Task: estimate the DFT-HSE06 result for the (0 0 1) surface plane of Pd2Pt8Rh (C2/m, monoclinic) (11.9 Å thin film).
Answer: density of states within about 0.2 eV of the Fermi level 1.144 states/eV per atom

Task: estimate the DFT-PBEsol result for the (0 1 0) surface plane of Ag2Au6Ge (Cmmm, orthorhombic) (21.1 Å thin film).
Answer: calculated band gap 0.00 eV

Q: What does DFT-HSE06 give for Cd3Zn2S5 (Cm)?
A: The calculated band gap is 2.44 eV.

Q: What does MS-PBEl give for a 2D slab of GeSSe (remark: doubtful)?
A: The ionization energy is 4.66 eV.

Task: estimate the DFT-PBEsol result for the (11-20) surface plane of Ga2Zn2Ca2Sr (R-3m, rhombohedral) (9.0 Å thin film).
Answer: density of states within about 0.2 eV of the Fermi level 0.492 states/eV per atom

As measured, undoped Sn3O4 (phase not stated) has an optical gap of 2.73 eV (microwave-hydrothermal flower-like microspheres).
Task: estimate the DD-RSH-CAM result for a neutral Sn monovacancy (6-fold site) in Sn3O4 (Pbam, orthorhombic) (42 atoms/cell).
Answer: calculated widest gap near the Fermi level 1.121 eV

Q: What does DFT-r2SCAN give for the (1 0 0) surface plane of ordered Cd0.2Zn0.8Te (I-4, tetragonal) (14.6 Å thin film)?
A: The electron affinity is 3.86 eV.

Task: estimate the DFT-PBEsol result for SnAg2SrS3Se (P1, triclinic).
Answer: calculated gap between filled and empty levels 0.068 eV

In the lab, ScYO3 (amorphous) shows a band gap of 6.0 eV (film).
Task: estimate the rMS-RPBEl result for ScYO3 (R-3, rhombohedral).
Answer: calculated widest gap near the Fermi level 4.888 eV and calculated gap between filled and empty levels 4.888 eV

Task: estimate the DFT-PBEsol result for Cd2TaNbO7 (Cm).
Answer: formation energy -2.20 eV/atom

Task: estimate the DFT-PBEsol result for the (010) surface of Co4PdNi (Amm2) (6.4 Å film).
Answer: surface energy 2.58 J/m2

Task: estimate the BLYP result for In substituting for Ga in LaRh2GaGe (I4mm) (1 in 5).
Answer: density of states within about 0.4 eV of the Fermi level 0.543 states/eV per atom